Simulation summary

1. CdCu2GeS3Te (Cm, monoclinic): vdW-DF-C09 (remark: doubtful: the gap is so narrow that the bands may be inverted) hole conductivity effective mass (directional harmonic mean) 0.210 m_e
2. Hf3SrBa2O9 (P-3m1, trigonal): OFR2 hole conductivity effective mass (directional harmonic mean) 1.234 m_e
3. Ga2AlAsO7 (Cm, monoclinic): PBEsol hole conductivity effective mass (directional harmonic mean) 4.217 m_e, G_VRH 55.87 GPa, polycrystalline Young's modulus (Hill) 149.5 GPa, VRH Poisson's ratio 0.338, longitudinal sound speed in the polycrystalline material 6.947 km/s
4. HfRbCsCl2I4 (Cm, monoclinic): MS0 hole conductivity effective mass (directional harmonic mean) 1.513 m_e, ΔH_mix relative to Rb2HfCl2I4 (C2/m) and Cs2HfCl2I4 (C2/m) 1.411 meV/atom
5. IrLaH6 (R-3m, rhombohedral): r²SCAN+D3(BJ) hole conductivity effective mass (directional harmonic mean) 0.461 m_e
6. Zn3BeS4 (P-43m, cubic): N12 hole conductivity effective mass (directional harmonic mean) 0.496 m_e
7. NaPt2Se3 (R-3m): r²SCAN+D3(BJ) hole conductivity effective mass (directional harmonic mean) 0.577 m_e
8. GaIn4As4Sb (I-4m2, tetragonal): HSE06 (remark: doubtful: the gap is so narrow that the bands may be inverted) hole conductivity effective mass (directional harmonic mean) 0.045 m_e
9. Cs2GeCl5I (I4mm, tetragonal): r²SCAN hole conductivity effective mass (directional harmonic mean) 1.165 m_e
10. V2PbSrO8 (P-3, trigonal): PBEsol (remark: doubtful: two programs disagree under PBEsol) hole conductivity effective mass (directional harmonic mean) 2.270 m_e, polycrystalline Young's modulus (Hill) 26.62 GPa, C11 34.85 GPa, C12 -18.74 GPa, VRH Poisson's ratio 0.182, longitudinal sound speed in the polycrystalline material 2.529 km/s
11. VAg3Se4 (P-43m, cubic): AM05 hole conductivity effective mass (directional harmonic mean) 0.589 m_e
12. Al2Ga2As3Sb (Cmm2, orthorhombic): PBEsol+D3(BJ) hole conductivity effective mass (directional harmonic mean) 0.115 m_e
13. RbLi2As (R-3m): PBEsol+D3(BJ) hole conductivity effective mass (directional harmonic mean) 0.318 m_e
14. Sn3SSe5 (P3m1, trigonal): TM hole conductivity effective mass (directional harmonic mean) 0.531 m_e
15. KNa2At3 (P-3m1, trigonal): PBEsol hole conductivity effective mass (directional harmonic mean) 0.644 m_e, G_VRH 6.89 GPa, polycrystalline Young's modulus (Hill) 17.78 GPa, C11 22.15 GPa, C12 8.49 GPa
16. AuRb2I (Cmcm, orthorhombic): r²SCAN hole conductivity effective mass (directional harmonic mean) 1.043 m_e
17. AlGa3P2Sb2 (Cmm2, orthorhombic): LDA hole conductivity effective mass (directional harmonic mean) 0.127 m_e
18. MnLaAsO6 (P312, trigonal): PBEsol hole conductivity effective mass (directional harmonic mean) 3.138 m_e, G_VRH 63.09 GPa, polycrystalline Young's modulus (Hill) 167.5 GPa, C11 287.3 GPa, C12 135.5 GPa, C13 103.9 GPa
19. AgAlSO5 (C2/c): PBEsol hole conductivity effective mass (directional harmonic mean) 3.675 m_e, G_VRH 34.65 GPa, polycrystalline Young's modulus (Hill) 92.99 GPa, VRH Poisson's ratio 0.342, longitudinal sound speed in the polycrystalline material 5.591 km/s
20. YCaNaF6 (P3, trigonal): HSE06 (remark: doubtful) hole conductivity effective mass (directional harmonic mean) 4.272 m_e
21. In4ZnMgO8 (F-43m, cubic): optPBE-vdW (remark: doubtful) hole conductivity effective mass (directional harmonic mean) 1.660 m_e
22. BaCa2Sb2 (P-3m1): r²SCAN hole conductivity effective mass (directional harmonic mean) 0.574 m_e
23. Au2SiSe3 (Cc): r²SCAN hole conductivity effective mass (directional harmonic mean) 0.641 m_e
24. Ca2GeSe3 (P-3m1): r²SCAN hole conductivity effective mass (directional harmonic mean) 0.669 m_e